| Formula | Symmetry | Case | Method | Result |
|---|---|---|---|---|
| RuSe2 | Pnnm | - | PBE | lattice constant a 4.918 Å; lattice constant b 6.009 Å; lattice constant c 3.788 Å |
| ZnAl2 | Immm | (001) surface, 8.5 Å film | PBEsol | density of states within about 0.2 eV of the Fermi level 0.361 states/eV per atom |
| delafossite AgAlO2 | R-3m, rhombohedral | (11-20) surface, 7.2-Å-thick slab | LDA | electron affinity 4.08 eV |
| Mg4ZnO5 | C2/m | Li substituting for Mg (site 1 of 2), 12.5% Li | PBEsol | lattice constant a 9.882 Å; lattice constant b 2.972 Å; lattice constant c 7.291 Å; mean distance from the doped site to its 6 nearest neighbours 2.151 Å; change in volume per atom -1.027 % |